Calculated properties

compound, space group, case, theory, remark, "hole-capture cross section of the 0 charge state at 150 K, direct multiphonon process [cm²]", "hole-capture cross section of the 0 charge state at 450 K, direct multiphonon process [cm²]", "Cp (300 K, direct multiphonon capture, defect charge q = 0 before capture) [cm³/s]", "Ea(σp) near 300 K, q = 0 before capture [eV]"
Ga1 In1 O4 Zn1, P2/m, "Mg_Zn–F_i center, cation-ordered structure, total magnetic moment 2 μB for q = +1 and 1 μB for q = 0, metastable configuration at q = 0", HSE06 + one-dimensional multiphonon theory, "the same atoms are lower as another defect; the spin is unsure; the carrier changes its orbital on the way; from an extrapolated curve; other routes probably dominate; such values missed their lab check badly, and real capture can be far faster", 3.3e-19, 6.6e-18, 2.1e-11, 0.07